Computed values

hydroxylated (1̄11) surface of monoclinic HfO₂ with 2.3 terminal and 2.3 bridging OH groups per nm², Ir atom (in C10H14IrO4; bonded to 4 O, and to 2 O of the surface) of the adsorbed product of the step O-H* + Ir(acac)3 → O-Ir(acac)2* + Hacac, 0.76 nm⁻² coverage
functional: PBEsol ΔSCF on r²SCAN+rVV10 geometries
remark: not checked against measurements; the product may have lower forms; less sure for a transition metal in a compound
core-level Ir 4f7/2 binding-energy shift (relative to Ir bonded to 6 O in gaseous Ir(acac)3): 0.08 eV

α-cristobalite SiO₂(101) surface with 4.9 single silanol groups per nm², Ir atom (in a molecule with no bond to the surface; bonded to 9 C) of intact adsorbed (1,5-cyclooctadiene)(ethylcyclopentadienyl)iridium, 0.61 nm⁻² coverage
functional: r²SCAN ΔSCF on r²SCAN+rVV10 geometries
remark: not checked against measurements; less sure for a transition metal in a compound
core-level Ir 4f7/2 binding-energy shift (relative to Ir bonded to 9 C in gaseous Ir(EtCp)(cod)): 0.25 eV
initial-state part of the Ir 4f7/2 shift (relative to Ir bonded to 9 C in gaseous Ir(EtCp)(cod)): 0.82 eV
final-state (screening) part of the Ir 4f7/2 shift (relative to Ir bonded to 9 C in gaseous Ir(EtCp)(cod)): -0.57 eV